We ran HSE06 + SOC on a Ge/ZnSSe (Se fraction 0.6875) heterostructure, strained to Ge (110) (remark: this method failed a lab check: barrier for electrons) and found that its conduction band lineup (ZnS0.3125Se0.6875 measured from Ge) is 0.018 eV.
We ran r2SCAN+rVV10 with HSE06 band edges on the cubic TaN(100)/hexagonal Zr2N2S(0001) interface (remark: this method failed a lab check: a barrier's change between two metals on one substrate) and found that its Schottky barrier Φn is -0.10 eV and its Schottky barrier Φp is 1.54 eV.
When a GaAs0.75P0.0625Sb0.1875/In0.3125Al0.6875As0.6875P0.3125 heterostructure, strained to In0.6875Al0.3125P (001) is calculated with HSE06 + SOC, the conduction band lineup (In0.3125Al0.6875As0.6875P0.3125 measured from GaAs0.75P0.0625Sb0.1875) is 0.335 eV, the valence band lineup (GaAs0.75P0.0625Sb0.1875 measured from In0.3125Al0.6875As0.6875P0.3125) is 0.653 eV, the theoretical band gap Eg of GaAs0.75P0.0625Sb0.1875 is 0.951 eV and the theoretical band gap Eg of In0.3125Al0.6875As0.6875P0.3125 is 1.940 eV.
We ran r2SCAN+rVV10 with HSE06 band edges on the orthorhombic P2O5(100)/cubic SrZrO3(110) heterointerface and found that its valence band lineup (P2O5 measured from SrZrO3) is -2.39 eV and its conduction band lineup (P2O5 measured from SrZrO3) is 0.37 eV.
When cubic Si(100) deposited on orthorhombic Bi2GeO5(100) is calculated with r2SCAN+rVV10, the interface separation energy is 2.68 J m⁻², the minimum distance across the interface d_min is 1.65 angstrom and the potential step due to the interface dipole is -0.67 eV.
When rhombohedral Ca2AsI(0001) deposited on hexagonal CdSe(0001)A is calculated with r2SCAN+rVV10, the interface separation energy is 0.75 J m⁻², the minimum distance across the interface d_min is 2.82 angstrom and the potential step due to the interface dipole is -0.15 eV.
We ran DFT-r2SCAN on interstitial Cl at the TiC(111)/4H-SiC(000-1) interface (3.05×10¹⁴ cm⁻²) (remark: the cell has a built-in field; a lone dopant may differ; an idealized interface; this method failed its lab check on Si and Ge) and found that its Schottky barrier height for electrons is 0.72 eV and its p-type Schottky barrier height is 1.88 eV.
We ran DFT-r2SCAN on 4H-SiC(0001) with a PdGa5 overlayer and found that its γ_int is 1.40 J m⁻².